(112̄0)-oriented Sn₂GeSeTe₂ surface [P3m1, trigonal], 4.3 Å thick film; DFT (PBE); CBM depth below vacuum: 3.83 eV